Calculated properties

| compound | symmetry | system | theory | remark | result |
|---|---|---|---|---|---|
| corundum (Al₂O₃) | - | defect pair of a F-on-O substitution and a F-on-O substitution, charge -2, atom: F with 3 Al at 1.77 to 2.31 Å, 1 F at 2.13 Å and 3 O at 2.18 to 2.27 Å, part of the defect | HSE06 ΔSCF on r2SCAN geometries | such values missed their lab check, which had only other elements | core-level F 1s binding-energy shift (relative to F on O's site at charge +1) -4.56 eV |
| pristine Mo(110) | - | F atom (bonded to 3 Mo of the surface; one of 2 alike) of reacted F2 (split into 2 × F (on Mo)), 0.89 nm⁻² coverage | RPBE ΔSCF on r2SCAN+rVV10 geometries | not checked against measurements; other products may be lower | core-level F 1s binding-energy shift (relative to F bonded to F in gaseous F2, after adding the adsorbate-free surface's work function) -7.62 eV |
| monoclinic HfO2 | P21/c | F on O's site next to interstitial H, charge 0, on the O site with 3 Hf at 2.04 to 2.14 Å, atom: F with 3 Hf at 2.15 to 2.28 Å and 5 O at 2.52 to 2.64 Å, part of the defect | HSE06 ΔSCF on r2SCAN geometries | such values missed their lab check, which had only other elements | core-level F 1s binding-energy shift (relative to F on O's site at charge +1) -0.62 eV |
| (101) surface of α-cristobalite SiO₂ with a single-silanol density of 4.9 nm⁻² | - | F atom (in a molecule with no bond to the surface; bonded to C; one of 3 alike) of intact adsorbed CF3COOH, 0.61 nm⁻² coverage | HSE06 ΔSCF on r2SCAN+rVV10 geometries | not checked against measurements | core-level F 1s binding-energy shift (relative to F bonded to C in gaseous CF3COOH) -0.40 eV |
| diamond cubic Si | Fd3̄m | defect pair of interstitial F and a substitutional N atom, charge 0, atom: F with 1 Si at 1.62 Å, part of the defect | r2SCAN ΔSCF | such values missed their lab check, which had only other elements; one k-point can split like atoms by about 0.3 eV | core-level F 1s binding-energy shift (relative to interstitial F at charge +1) -2.42 eV; initial-state part of the F 1s shift (relative to interstitial F at charge +1) -2.53 eV; final-state (screening) part of the F 1s shift (relative to interstitial F at charge +1) 0.11 eV |
| a-Si₃N₄ surface at coverages of 4.3 nm⁻² for NH₂ and 4.3 nm⁻² for NH | - | F atom (bonded to Si of the surface; F-surface Si 1.61 Å) of reacted XeF2 (split into Xe (with no bond to the surface) and 2 × F (on Si)), 0.86 nm⁻² coverage | PBEsol ΔSCF on r2SCAN+rVV10 geometries | not checked against measurements; one small patch, and a learned potential made the glass; the surface is metastable, as it has a lower form; other products may be lower | core-level F 1s binding-energy shift (relative to F bonded to Xe in gaseous XeF2) -1.16 eV |